Calculated properties

With r2SCAN+rVV10, we obtain for LiGe3As3 (R3m) a density of 5.31 g/cm³, an energy above competing phases of 93 meV/atom, a cohesive energy of 3.39 eV/atom and a states at Fermi level of 0.27 per eV per atom. With r2SCAN, we obtain for Cu2TiO4 (C2/m) a density of 5.23 g/cm³, an energy above competing phases of 193 meV/atom and a cohesive energy of 5.08 eV/atom. Calculations on LaHS (#187) with r2SCAN yield a density of 5.17 g/cm³, an energy above competing phases of 44 meV/atom and a cohesive energy of 4.88 eV/atom. In experiments on MgNb2O6 (magnocolumbite, Pbcn), the density is 4.99 g/cm³. With r2SCAN, we obtain for MgNb2O6 (#146) a density of 4.62 g/cm³, an energy above competing phases of 75 meV/atom and a cohesive energy of 6.42 eV/atom. Calculations on Rb3Na9Bi4 (#221) with r2SCAN+rVV10 yield a density of 4.45 g/cm³, an energy above competing phases of 9 meV/atom and a cohesive energy of 1.93 eV/atom. Calculations on Cu2TiO3 (#59) with r2SCAN+U+rVV10 yield a density of 5.11 g/cm³ and an energy above competing phases of 187 meV/atom. With r2SCAN, we obtain for Li3MgSbO5 (#2) a density of 4.36 g/cm³. Calculations on MgGeAs2 (#115) with r2SCAN yield a density of 4.16 g/cm³, an energy above competing phases of 71 meV/atom and a cohesive energy of 3.12 eV/atom. With PBEsol, we obtain for Cs2Ag3 (#71) a density of 6.12 g/cm³, an energy above competing phases of 86 meV/atom and a states at Fermi level of 0.26 per eV per atom. With r2SCAN+rVV10, we obtain for Ag2MgTe2 (#164) a density of 6.63 g/cm³, an energy above competing phases of 41 meV/atom and a cohesive energy of 3.05 eV/atom. With r2SCAN+U, we obtain for Ag2Ni4Mn3Fe(PO4)6 (#5) a density of 4.75 g/cm³ and an energy above competing phases of 7 meV/atom. Calculations on LiMg2Cu3 (#194) with r2SCAN yield a density of 4.73 g/cm³, an energy above competing phases of 0 meV/atom, a cohesive energy of 2.88 eV/atom and a states at Fermi level of 0.28 per eV per atom. Calculations on Ni2Cu8Al (#139) with r2SCAN yield a density of 8.63 g/cm³, an energy above competing phases of 31 meV/atom, a cohesive energy of 4.11 eV/atom and a states at Fermi level of 0.29 per eV per atom. Calculations on Ni12Be7 (#148) with r2SCAN yield a density of 7.10 g/cm³, an energy above competing phases of 146 meV/atom, a cohesive energy of 4.52 eV/atom and a states at Fermi level of 0.68 per eV per atom. With r2SCAN, we obtain for CaScO2 (#227) a density of 4.01 g/cm³, an energy above competing phases of 91 meV/atom, a cohesive energy of 6.09 eV/atom and a states at Fermi level of 0.32 per eV per atom. Experiment gives CdGa2O4 (spinel, Fd-3m) a density of 6.62 g/cm³ (X-ray density). With PBEsol, we obtain for CdGa2O4 (#160) a density of 6.52 g/cm³ and an energy above competing phases of 96 meV/atom. Calculations on HfBeGe (#194) with r2SCAN+rVV10 yield a density of 9.93 g/cm³, an energy above competing phases of 7 meV/atom, a cohesive energy of 5.48 eV/atom and a states at Fermi level of 0.11 per eV per atom. With r2SCAN, we obtain for La3Zn2N3 (I4/mmm) a density of 6.81 g/cm³, an energy above competing phases of 30 meV/atom, a cohesive energy of 4.77 eV/atom and a states at Fermi level of 0.23 per eV per atom. With r2SCAN, we obtain for K2NaAu2 (#136) a density of 5.52 g/cm³, an energy above competing phases of 43 meV/atom, a cohesive energy of 2.18 eV/atom and a states at Fermi level of 0.28 per eV per atom. With r2SCAN, we obtain for KCo2As2 (#139) a density of 5.33 g/cm³, an energy above competing phases of -56 meV/atom, a cohesive energy of 3.57 eV/atom and a states at Fermi level of 0.36 per eV per atom. With r2SCAN+U, we obtain for Li2NiSnO4 (#10) a density of 5.43 g/cm³ and an energy above competing phases of 20 meV/atom. With r2SCAN, we obtain for chalcopyrite BeCN2 (I-42d) a density of 3.34 g/cm³ and a cohesive energy of 5.71 eV/atom. With r2SCAN, we obtain for RbIrNbO6 (#3) a density of 5.63 g/cm³, an energy above competing phases of 21 meV/atom and a cohesive energy of 5.30 eV/atom. Calculations on Zr5O2S8 (#12) with r2SCAN+rVV10 yield a density of 3.94 g/cm³ and a cohesive energy of 6.18 eV/atom.